At the DFT (r2SCAN) level, chalcopyrite cadmium silicon phosphide shows a density-of-states mass of the electrons of 0.38 mₑ, an electron mass in the lightest direction of 0.30 mₑ, an electron mass in the heaviest direction of 0.64 mₑ, an electrons' distance to the next band at their edge of 0.65 eV, a density-of-states mass of the holes of 0.44 mₑ and a hole mass in the lightest direction of 0.33 mₑ. In the lab, CdSiP2 (I-42d) shows a hole mass of 0.7 m_e (chalcopyrite).

According to r2SCAN+rVV10, KSn2I4Br in I4/mcm, tetragonal has a density-of-states mass of the electrons of 1.08 mₑ, an electron mass in the lightest direction of 0.35 mₑ, an electron mass in the heaviest direction of 25.11 mₑ, an electrons' distance to the next band at their edge of 0.11 eV, a density-of-states mass of the holes of 3.56 mₑ and a hole mass in the lightest direction of 1.13 mₑ.

At the r2SCAN+rVV10 level, Ca2InTe2I3 in P3m1, trigonal shows a density-of-states mass of the electrons of 0.37 mₑ, an electron mass in the lightest direction of 0.18 mₑ, an electron mass in the heaviest direction of 4.24 mₑ, an electrons' distance to the next band at their edge of 2.46 eV, a density-of-states mass of the holes of 2.84 mₑ and a hole mass in the lightest direction of 1.02 mₑ.

According to r2SCAN+rVV10, Bi2MnTe4 in R-3m has a density-of-states mass of the electrons of 1.05 mₑ, an electron mass in the lightest direction of 0.31 mₑ, an electron mass in the heaviest direction of 1.01 mₑ, an electrons' distance to the next band at their edge of 0.26 eV, a density-of-states mass of the holes of 0.69 mₑ and a hole mass in the lightest direction of 0.63 mₑ.

According to DFT (r2SCAN), CaMn2As2 in P63/mmc, hexagonal has a density-of-states mass of the electrons of 2.35 mₑ, an electron mass in the lightest direction of 0.84 mₑ, an electron mass in the heaviest direction of 1.10 mₑ, an electrons' distance to the next band at their edge of 0.69 eV, a density-of-states mass of the holes of 0.87 mₑ and a hole mass in the lightest direction of 0.39 mₑ.

According to DFT (r2SCAN), rhombohedral Cr2S3 in R-3 has a density-of-states mass of the electrons of 1.16 mₑ, an electron mass in the lightest direction of 0.62 mₑ, an electron mass in the heaviest direction of 1.58 mₑ, an electrons' distance to the next band at their edge of 0.00 eV, a density-of-states mass of the holes of 1.55 mₑ and a hole mass in the lightest direction of 1.11 mₑ.

According to r2SCAN+rVV10, Bi2CrS4Cl in C2/m, monoclinic has a density-of-states mass of the electrons of 1.72 mₑ, an electron mass in the lightest direction of 0.44 mₑ, an electron mass in the heaviest direction of 5.67 mₑ, an electrons' distance to the next band at their edge of 0.52 eV, a density-of-states mass of the holes of 1.97 mₑ and a hole mass in the lightest direction of 0.78 mₑ.

At the DFT (r2SCAN) level, CdZr(BO3)2 in R-3, rhombohedral shows a density-of-states mass of the electrons of 0.81 mₑ, an electron mass in the lightest direction of 0.86 mₑ, an electron mass in the heaviest direction of 0.87 mₑ, an electrons' distance to the next band at their edge of 0.61 eV, a density-of-states mass of the holes of 3.03 mₑ and a hole mass in the lightest direction of 1.10 mₑ.

According to r2SCAN+rVV10, Zn2ZrO4 in R-3m has a density-of-states mass of the electrons of 0.43 mₑ, an electron mass in the lightest direction of 0.44 mₑ, an electron mass in the heaviest direction of 0.50 mₑ, an electrons' distance to the next band at their edge of 0.27 eV, a density-of-states mass of the holes of 3.78 mₑ and a hole mass in the lightest direction of 1.38 mₑ.

At the DFT (r2SCAN) level, Cu2ZnSnS4 (CZTS) in I-4, tetragonal shows a density-of-states mass of the electrons of 0.127 mₑ, an electron mass in the lightest direction of 0.14 mₑ, an electron mass in the heaviest direction of 0.143 mₑ, an electrons' distance to the next band at their edge of 1.67 eV, a density-of-states mass of the holes of 1.121 mₑ and a hole mass in the lightest direction of 0.77 mₑ.

At the r2SCAN+D4 level, Hg2AsCl in Pmma, orthorhombic shows a density-of-states mass of the electrons of 0.14 mₑ, an electrons' least distance to the next band, among the states near their edge of 1.01 eV, an electron mass in the lightest direction of 0.06 mₑ, an electron mass in the heaviest direction of 0.27 mₑ, an electrons' distance to the next band at their edge of 1.14 eV and a density-of-states mass of the holes of 1.94 mₑ.

At the DFT (r2SCAN) level, AgP8I in Pm, monoclinic shows a density-of-states mass of the electrons of 0.35 mₑ, an electron mass in the lightest direction of 0.13 mₑ, an electron mass in the heaviest direction of 1.20 mₑ, an electrons' distance to the next band at their edge of 0.40 eV, a density-of-states mass of the holes of 1.09 mₑ and a hole mass in the lightest direction of 0.14 mₑ.

According to DFT (r2SCAN), Ge2TeI2 in R-3m, rhombohedral has a density-of-states mass of the electrons of 2.23 mₑ, an electron mass in the lightest direction of 0.44 mₑ, an electron mass in the heaviest direction of 3.33 mₑ, an electrons' distance to the next band at their edge of 0.00 eV, a density-of-states mass of the holes of 0.41 mₑ and a hole mass in the lightest direction of 0.30 mₑ.

According to r2SCAN+rVV10, KLaSiS4 in P21, monoclinic has a density-of-states mass of the electrons of 2.20 mₑ, an electron mass in the lightest direction of 1.10 mₑ, an electron mass in the heaviest direction of 3.53 mₑ, an electrons' distance to the next band at their edge of 0.52 eV, a density-of-states mass of the holes of 3.15 mₑ and a hole mass in the lightest direction of 0.31 mₑ.

According to r2SCAN+rVV10, ZnIn4SeS4 in R3m has a density-of-states mass of the electrons of 0.18 mₑ, an electron mass in the lightest direction of 0.17 mₑ, an electron mass in the heaviest direction of 0.23 mₑ, an electrons' distance to the next band at their edge of 1.04 eV, a density-of-states mass of the holes of 1.55 mₑ and a hole mass in the lightest direction of 0.45 mₑ.

At the r2SCAN+rVV10 level, CdSiAs2 (cadmium silicon arsenide) in Pna21, orthorhombic shows a density-of-states mass of the electrons of 0.09 mₑ, an electron mass in the lightest direction of 0.09 mₑ, an electron mass in the heaviest direction of 0.11 mₑ, an electrons' distance to the next band at their edge of 0.29 eV, a density-of-states mass of the holes of 0.56 mₑ and a hole mass in the lightest direction of 0.16 mₑ.

At the DFT (r2SCAN) level, α-PbBiVO5 shows a density-of-states mass of the electrons of 9.79 mₑ, an electron mass in the lightest direction of 3.12 mₑ, an electron mass in the heaviest direction of 6.46 mₑ, an electrons' distance to the next band at their edge of 0.24 eV, a density-of-states mass of the holes of 2.36 mₑ and a hole mass in the lightest direction of 1.54 mₑ.

According to DFT (r2SCAN), BaSrMgTeO6 in F-43m, cubic has a density-of-states mass of the electrons of 0.386 mₑ, an electron mass in the lightest direction of 0.394 mₑ, an electron mass in the heaviest direction of 0.394 mₑ, an electrons' distance to the next band at their edge of 2.76 eV, a density-of-states mass of the holes of 6.183 mₑ and a hole mass in the lightest direction of 2.034 mₑ.

At the DFT (r2SCAN) level, BaBi2Sb2O9 in I4/mmm, tetragonal shows a density-of-states mass of the electrons of 0.47 mₑ, an electron mass in the lightest direction of 0.32 mₑ, an electron mass in the heaviest direction of 1.36 mₑ, an electrons' distance to the next band at their edge of 1.91 eV, a density-of-states mass of the holes of 4.08 mₑ and a hole mass in the lightest direction of 1.52 mₑ.

At the DFT (r2SCAN) level, SrCaGaSbO6 in R3, rhombohedral shows a density-of-states mass of the electrons of 0.39 mₑ, an electron mass in the lightest direction of 0.33 mₑ, an electron mass in the heaviest direction of 0.42 mₑ, an electrons' distance to the next band at their edge of 3.70 eV, a density-of-states mass of the holes of 4.61 mₑ and a hole mass in the lightest direction of 1.78 mₑ.

According to DFT (r2SCAN), RaBaS2 in R-3m, rhombohedral has a density-of-states mass of the electrons of 1.10 mₑ, an electron mass in the lightest direction of 0.46 mₑ, an electron mass in the heaviest direction of 0.46 mₑ, an electrons' distance to the next band at their edge of 3.27 eV, a density-of-states mass of the holes of 3.97 mₑ and a hole mass in the lightest direction of 0.99 mₑ.

According to r2SCAN+rVV10, Ba2PI in R-3m, rhombohedral has a density-of-states mass of the electrons of 1.12 mₑ, an electron mass in the lightest direction of 0.46 mₑ, an electron mass in the heaviest direction of 0.48 mₑ, an electrons' distance to the next band at their edge of 2.06 eV, a density-of-states mass of the holes of 11.10 mₑ and a hole mass in the lightest direction of 5.29 mₑ.

According to r2SCAN+rVV10, RhSeCl in P63mc, hexagonal has a density-of-states mass of the electrons of 3.19 mₑ, an electron mass in the lightest direction of 1.20 mₑ, an electron mass in the heaviest direction of 1.46 mₑ, an electrons' distance to the next band at their edge of 0.47 eV, a density-of-states mass of the holes of 9.44 mₑ and a hole mass in the lightest direction of 1.93 mₑ.

At the r2SCAN+rVV10 level, tetragonal thallium perrhenate shows a density-of-states mass of the electrons of 4.53 mₑ, an electron mass in the lightest direction of 0.94 mₑ, an electron mass in the heaviest direction of 11.97 mₑ, an electrons' distance to the next band at their edge of 0.55 eV, a density-of-states mass of the holes of 4.32 mₑ and a hole mass in the lightest direction of 1.22 mₑ.